First-principles data

rhombohedral Ti6Mo2Ge (R-3, No. 148)
functional: r2SCAN meta-GGA
K0: 137 GPa

hexagonal MnFe5 (P63mc, No. 186)
functional: r2SCAN meta-GGA
K0: 88 GPa

tetragonal NiPdCu2 (P4/mmm, No. 123)
functional: r2SCAN meta-GGA
K0: 170 GPa

rhombohedral YFe3 (R-3m, No. 166)
functional: r2SCAN meta-GGA
K0: 109 GPa

V2Ru3Si (P-3m1)
functional: r2SCAN meta-GGA
K0: 270 GPa

tetragonal Ba3Ru2O7 (I4/mmm, No. 139)
functional: r2SCAN meta-GGA
K0: 135 GPa

orthorhombic UCo2B (Cmcm, No. 63)
functional: r2SCAN meta-GGA
K0: 169 GPa

orthorhombic YPdGe (Pmmn, No. 59)
functional: r2SCAN meta-GGA
K0: 112 GPa

triclinic CaBi(PO4)Cl2 (P-1, No. 2)
functional: r2SCAN meta-GGA
K0: 23 GPa

trigonal NaLiBeS2 (P3m1, No. 156)
functional: r²SCAN+rVV10
K0: 51 GPa

hexagonal Re9Os9B2 (P-6m2, No. 187)
functional: r2SCAN meta-GGA
K0: 408 GPa

Be4P2S (P42/nmc)
functional: r²SCAN+rVV10
K0: 97 GPa

orthorhombic VO (Cmcm, No. 63)
functional: r²SCAN+U
K0: 183 GPa

orthorhombic Nb2V10Au3Hg (Fmm2, No. 42)
functional: r2SCAN meta-GGA
K0: 155 GPa

orthorhombic Co2Pd14S7 (Fmm2, No. 42)
functional: r2SCAN meta-GGA
K0: 135 GPa

tetragonal Fe6Al9Ge (P4/nmm, No. 129)
functional: r2SCAN meta-GGA
K0: 124 GPa

orthorhombic Al2SiO5 (Pbam, No. 55)
functional: r2SCAN meta-GGA
K0: 207 GPa
expt.: Al2SiO5 (sillimanite, Pnma): bulk modulus 170.8 GPa (298 K, adiabatic, Voigt-Reuss-Hill average)

ThRu3B2 (P6/mmm)
functional: r2SCAN meta-GGA
K0: 243 GPa

tetragonal WP (I41md, No. 109)
functional: r2SCAN meta-GGA
K0: 256 GPa

rhombohedral SrSn4 (R-3m, No. 166)
functional: r²SCAN+rVV10
K0: 41 GPa

cubic MnPd7 (Fm-3m, No. 225)
functional: r2SCAN meta-GGA
K0: 175 GPa

tetragonal Hf2TaC2N (P4/nmm, No. 129)
functional: r2SCAN meta-GGA
K0: 285 GPa

trigonal CaMnBeP2 (P3m1, No. 156)
functional: r2SCAN meta-GGA
K0: 71 GPa

orthorhombic Be2MnO3 (Pna21, No. 33)
functional: r²SCAN+U
K0: 176 GPa